Computed values

| Formula | Case | Method | Remark | ¹⁷O hyperfine coupling (Axx + Ayy + Azz)/3 [MHz] | ¹⁷O axial hyperfine parameter b with A∥ = a + 2b [MHz] | CQ(¹⁷O) [MHz] | η_EFG | Site spin magnetisation (Voronoi-cell integration) [electrons] | PAW-sphere s spin population of the atom [electrons] |
|---|---|---|---|---|---|---|---|---|---|
| α-quartz silica | Fe interstitial (Fe_i), charge +1, spin 3/2, about C2 symmetry, nucleus: O with 2 Si at 1.65 Å and 1 Fe at 2.11 Å, 2.11 Å from the atom with the most spin, mean of 2 alike | HSE06 | - | -6.18 | -1.19 | -5.00 | 0.52 | 0.029 | 0.002 |
| monoclinic hafnia | H interstitial (H_i), charge 0, spin 1/2, about C1 symmetry, nucleus: O with 4 Hf at 2.12 to 2.25 Å and 1 H at 2.20 Å, 2.2 Å from the atom with the most spin | HSE06 | this charge is never the stable one | -31.5 | -8.07 | -0.71 | 0.78 | 0.047 | 0.004 |